Calculated properties

formula & space group & case & method & remark & configurational energy relative to the ordered Pm structure containing 35% unlike pairs [meV atom⁻¹] \\
\hline
ordered WS1.25Se0.75 & Pm & Pm order with 25% unlike pairs & HSE06 & doubtful: it includes the strain energy of another functional's geometry & -1.277 \\